Calculated properties

## Cs₂RbCrOF₅ (Fmm2)
r2SCAN+U results
cell volume per atom: 19.1 Å^3/atom

## RhInGa (Pnma)
r²SCAN results
cell volume per atom: 16.9 Å^3/atom

## RhIrPt (P3m1)
r²SCAN results
cell volume per atom: 14.4 Å^3/atom

## Sc₄C₂AsS (P-6m2)
r²SCAN results
cell volume per atom: 15.8 Å^3/atom

## Re₂BrCl₈ (C2/m)
r2SCAN+rVV10 results
cell volume per atom: 26.5 Å^3/atom

## CaCu₄Ga (P-6m2)
r²SCAN results
cell volume per atom: 15.3 Å^3/atom

## NpTiI₆ (P-31m)
r2SCAN+U+rVV10 results
cell volume per atom: 41.6 Å^3/atom

## Rb₄P₂S₆ (P2₁/c)
r2SCAN+rVV10 results
cell volume per atom: 29.6 Å^3/atom